## V3RbO8 in #11
r²SCAN results
mean Rb Bader volume: 26.8 Å3
mean V Bader volume: 6.8 Å3
mean O Bader volume: 14.9 Å3

## Al2GaSc2 in #127
r²SCAN results
N(EF): 0.49 per eV per atom

## InAg3 in #59
r²SCAN results
partial DOS of Ag 4d states at EF per eV and Ag atom: 0.054
partial DOS of In 5s states at EF per eV and In atom: 0.12
partial DOS of In 5p states at EF per eV and In atom: 0.57

## InIrRhHf in #119
r²SCAN results
compression modulus: 205 GPa